NiAl (CsCl structure) Σ3 (112)[1-10] STGB containing S substituted for Ni, 1.24 solute atoms per nm² by r²SCAN (remark: not checked against measurements) => segregation energy relative to the equivalent site in bulk NiAl (negative if bound), most stable site -0.79 eV